Simulation summary

At the r²SCAN+rVV10 shifted to the HSE06 gap level, LaSiTe$_3$ (No. 14) shows a calculated energy difference ΔE (absorption onset minus band gap) of 0.22 eV, an E$_{onset}$ (direct absorption, α = 10/μm) of 2.52 eV, a direct absorption coefficient at 589 nm of 0.00 per μm and an ideal solar cell efficiency for a 0.5 μm thick absorber with direct absorption only of 15.3 %.
According to DFT (r2SCAN), SrTaIr2Al (I-4m2) has an average interband ε₂ between 800 and 2500 nm of 31.